First-principles data

Calculations on AgCrP2S6 (space group P2/c) with DFT (r2SCAN) (remark: not the ground state) yield a magnetic moment of 0.3 Bohr magnetons per atom.

With TASK, we obtain for the (100) face of RhPtNi2 (space group I-4m2, No. 119) (5.5 Å thick layer) a magnetic moment of 0.9 Bohr magnetons per atom.

Calculations on the (311) face of L12 MnPt3 (space group Pm-3m, No. 221) (7.0 Å thick layer) with hybrid DFT (HSE06) yield a magnetic moment of 1.3 Bohr magnetons per atom.

With HSEsol, we obtain for the (001) surface of Gd2ZrO5 (space group Cmcm) (5.4 Å film) a magnetic moment of 1.8 Bohr magnetons per atom.

With WC, we obtain for UPt2Sn (space group P63/mmc, No. 194) a magnetic moment of 0.3 Bohr magnetons per atom.

Calculations on the (010) face of Fe2Pt3Al (space group Cmmm, No. 65) (11.7 Å thick layer) with hybrid DFT (HSE06) yield a magnetic moment of 1.2 Bohr magnetons per atom.

Calculations on the (11-20) face of RuRh2Co (space group R-3m, No. 166) (7.9 Å thick layer) with vdW-DF yield a magnetic moment of 0.4 Bohr magnetons per atom.

With r2SCAN+SOC, we obtain for the (001) surface of Ta6Cr5Mn (space group Immm) (6.5 Å film) a magnetic moment of 0.9 Bohr magnetons per atom.